First-principles data

1. CuZr4Se4 in P-43m: DFT (PBE) net magnetization 0.00 Bohr magnetons per atom
2. ordered IrSeBr0.5Cl0.5 in P2/m: r2SCAN+rVV10 net magnetization 0.00 Bohr magnetons per atom